Simulation summary

With GFN1-xTB (tight binding), we obtain for W4S5Se3 (space group Pm) (Pm order with 25% unlike pairs) an energy relative to the Pm order with 45% unlike pairs of 11.25 meV/atom.